Calculated properties

Calculations on o-Hf0.5Zr0.5O2 (Pca2₁, polar) ((111)-oriented film at -3% epitaxial strain, biaxial, one Hf16Zr16O64 special quasirandom structure, uniform switching in which polar layers become spacers and vice versa) with r2SCAN (remark: the same calculation in r2SCAN+rVV10 missed its lab check; real films switch at far lower fields) yield an intrinsic coercive field from the path's steepest slope (forward) of 12.8 MV/cm and an intrinsic coercive field from the path's steepest slope (backward) of 12.4 MV/cm.